First-principles data

Q: What does r²SCAN give for GaB₃P₄ (space group Amm2, No. 38)?
A: The average distance between B and its 4 nearest neighbours is 2.024 Å.

Task: estimate the r²SCAN result for InGa₂B₂N₅ (space group P1, No. 1).
Answer: average distance between B and its 4 nearest neighbours 1.639 Å